| Formula | Space group | Method | Remark | Result |
|---|---|---|---|---|
| cubic NaCl (100) deposited on sillenite-type Bi12SiO20 (110) | - | r²SCAN+rVV10 with HSE06 band edges | - | ΔE_v (film relative to the substrate) -0.909 eV; ΔE_c (film relative to the substrate) 2.41 eV |
| cubic PbSe (110)/wolframite-type InNbO4 (110) junction | - | r²SCAN+rVV10 | - | W_sep 0.668 J/m²; shortest interfacial contact distance 2.32 Å; interface dipole potential -0.126 eV |
| TaN (10-10) [P-6m2]/tetragonal TiAl (110) junction | - | r²SCAN+rVV10 | - | W_sep 3.40 J/m²; shortest interfacial contact distance 1.92 Å; contact potential difference 1.35 eV |
| K0.5Ag0.5NbO3/KSbO3 on SrTiO3(001) | - | a dielectric-dependent hybrid + SOC | this method failed a lab check: barrier for electrons | ΔE_c (second layer relative to the first layer) -2.04 eV |
| cubic RhSi (100)/orthorhombic MgTi2O5 (001) junction | - | r²SCAN+rVV10 | this method failed a lab check: work of separation | W_sep 1.11 J/m² |
| rhombohedral Ga3Co2Fe3 | R3m, no. 160 | r2SCAN | - | largest atomic magnetic moment 2.93 μ_B; magnetization 1.189 T; magnitude of the spin polarization at the Fermi level 41 %; ferromagnetic stabilization energy relative to the lowest competing magnetic order 12 meV per magnetic atom |
| Sn(100) on TaN(10−11) (ε-TaN structure) | - | r²SCAN+rVV10 | - | W_sep 1.78 J/m²; work of adhesion (capped at twice the metal surface energy) 1.19 J/m²; Young–Dupré contact angle 0 °; separation between the metal and substrate slabs 1.94 Å |
| hexagonal C (0001)/corundum-type Mg4Nb2O9 (0001) junction | - | r²SCAN+rVV10 | this method failed a lab check: work of separation | W_sep 0.429 J/m² |
| monoclinic RbTaO3 | C2/m | r2SCAN | - | B_0 76 GPa |
| cubic Ca3AsI3 | I4132, no. 214 | r²SCAN+rVV10 | - | cell volume per atom 33.8 Å³/atom |
| Pnma PtSi(101) on P63/mmc C(0001) | - | r²SCAN+rVV10 | - | W_sep 0.431 J/m²; shortest interfacial contact distance 3.36 Å; contact potential difference 0.822 eV |
| Pbcn V2C(010) on P-4m2 InGaSb2(100) [zincblende (110)] | - | r²SCAN+rVV10 with HSE06 band edges | this method failed a lab check: a barrier's change between two metals on one substrate | electron Schottky barrier -0.0811 eV; hole Schottky barrier 0.194 eV |